First-principles data

[r2SCAN+rVV10] BPO₄ (boron phosphate) in No. 14: density = 2.21 g/cm³, cohesive energy = 6.01 eV/atom; vs experimental value: BPO4 (high-cristobalite type, I-4): density = 2.76 g/cm³ (flotation)
[r2SCAN+rVV10] beta1-Cu₃Al in No. 225: density = 7.56 g/cm³, energy above competing phases = 18 meV/atom, cohesive energy = 4.21 eV/atom, states at Fermi level = 0.26 per eV per atom